compound; case; functional; remark; parent-crystal ΔE vs. bulk monoclinic (P21/c) [meV per cation]
free-standing ZrO2 slab (parent phase: polar orthorhombic Pca21, orientation: (001), cation layers: 2); [001] polar axis, adsorbate-free, equilibrium in-plane lattice, areas and face polarity taken before relaxation; PBEsol on r2SCAN+rVV10 geometries; not checked against measurements; 52.3
free-standing HfO2 slab (parent phase: polar orthorhombic Pca21, orientation: (101), cation layers: 8); polar along c, each face carrying 3 NH in place of 3 O per 36 Å²; LDA on r2SCAN+rVV10 geometries; not checked against measurements; 48.6